compound; symmetry; system; theory; total energy per atom referenced to zero strain [meV atom⁻¹]; average of the two in-plane principal stresses (tension taken as positive) [GPa]
BCo6HfZr; No. 99; (100) biaxial strain, ε = -3.6%; PET-OMat-S (machine-learned potential); 39.58; -15.61